Computed values

Al3AgNa2O6 (space group C2/m)
functional: PBE
remark: doubtful: it includes the strain energy of another functional's geometry
E_mix (ref. NaAlO2 and AgAlO2, both R-3m): 28.96 meV per atom